DFT results

amorphous HfO2 with 6.7 OH per 100 Å² of surface, reaction SiH3Cl → SiH3* + Cl*, cell footprint 1.19 nm², gas pressure set to 10 Pa; transition-state theory on r²SCAN+rVV10 (remark: this method missed its lab check on sticking probabilities; a lower path may exist; an adduct forms first, over the path's highest saddle; one patch of a glass that a learned potential made); Arrhenius activation energy Ea with the adsorbed state as initial state, T = 250 °C: 0.01 eV; log10 of the pre-exponential factor for the reaction from the adsorbed state in s⁻¹ at 250 °C: 12.4; decadic logarithm of the rate coefficient in s⁻¹ for reaction out of the adsorbed state at 250 °C: 12.3; log10(forward TOF / s⁻¹) at 250 °C, without the back reaction: 3.5